Formula  Space group  Method  Result
Rb₂CuCl₄  Cmce, #64  r2SCAN+rVV10  mean electron mass 2.50 m_e
MgTiPdPt  F-43m  r2SCAN  nearest neighbours (Mg–Pd) 2.72 Å; nearest neighbours (Mg–Pt) 2.72 Å; nearest neighbours (Ti–Pd) 2.72 Å
KPbMnCl₅  C2/c, #15  r2SCAN+U+rVV10  distance to the next valence band of its spin 0.19 eV
Y₅Ni₂Bi  I4/mcm, #140  r2SCAN  wavelength (dip in reflectance) 460 nm; reflectance (dip in reflectance) 41 %
ordered Hg₀.₇₅Cd₀.₂₅S  Pmn2₁, #31  r2SCAN+rVV10  shear modulus 13.9 GPa; Young's modulus 38.7 GPa; Poisson ratio 0.40; density 6.87 g/cm³; hydrostatic bulk modulus 61.8 GPa; universal anisotropy index 0.29
Ir₂TiSi  Cmcm, #63  r2SCAN  computed band gap 0.00 eV
LiSmGe₂  Pnma, #62  r2SCAN  interband ε2 (0.5 eV) 17; interband ε2 (0.75 eV) 19; interband ε2 (1 eV) 21; interband ε2 (1.25 eV) 15; interband ε2 (1.5 eV) 16; interband ε2 (2 eV) 16
Ca₂Ir₄Ge₃As  P4̄m2, #115  r2SCAN  resistivity times mean free path along worst axis 43.8 ×10⁻¹⁶ Ω m²